| Crystal | Symmetry | Theory | Result |
|---|---|---|---|
| BaVO(H2PO4)(PO4)·H2O | P21/c | r2SCAN+U | electron mass parallel to the b-axis 14 m₀ |
| Gd$_{5}$Lu$_{3}$O$_{12}$ | I2$_{1}$2$_{1}$2$_{1}$ | r²SCAN | m$_{e}$*[100] 0.57 m₀; electron mass parallel to the b-axis 0.58 m₀; m$_{e}$* along c 0.58 m₀ |
| SnTcF$_{6}$ | R$\bar{3}$ | r²SCAN | conduction-band effective mass parallel to the ab plane 24 m₀ |
| K$_{2}$CaCeO$_{4}$ | P2/m | r²SCAN | electron mass parallel to the b-axis 10 m₀ |
| SrLa$_{2}$HfO$_{6}$ | R3 | r²SCAN | conduction-band effective mass parallel to the ab plane 0.88 m₀; m$_{e}$* along c 0.49 m₀ |
| C$_{12}$H$_{16}$CoN$_{2}$O$_{8}$ | Imm2 | r2SCAN+rVV10 | m$_{e}$* along c 3.5 m₀ |
| C8H2O4Br4 | C2/m | r2SCAN+rVV10 | electron effective mass at 4° from [101] 1.6 m₀; electron mass parallel to the b-axis 4.0 m₀; electron effective mass at 16° from [10$\bar{1}$] 8.1 m₀ |
| Tl$_{2}$UPu$_{2}$Se$_{6}$ | C2/m | r2SCAN+rVV10 | electron mass parallel to the b-axis 1.4 m₀; electron effective mass along a direction 4° from [100] 2.6 m₀; electron effective mass at 4° from c* 9.7 m₀ |